Computed values

At the r2SCAN+rVV10 level, the Li_{i} defect in Mg2Sn3Se6S2 (P2_13) (remark: may include the filling of a band) shows an interstitial lithium binding energy of 2.04 eV and an insertion voltage for a single Li atom of 2.04 V.